crystal & system & method & remark & core-level Pd 3d5/2 binding energy (from the Fermi level, calibrated to one measured line) [eV] & core-level Pd 3d5/2 binding-energy shift (relative to the substrate's own line) [eV] \\
\hline
bare Pd(111) & surface Pd atom (bonded to 9 Pd, and to Si and Cl of the adsorbate; 0.2 Å above the adsorbate-free surface's top heavy atom) beside reacted Si2Cl6 (split into Cl3Si (on Pd), 2 × Cl (on Pd) and ClSi (on Pd)), coverage 0.95 per nm² & PBEsol ΔSCF on r2SCAN+rVV10 geometries & its lab check passed, but had no case like this; other products may be lower & 335.64 & 0.56 \\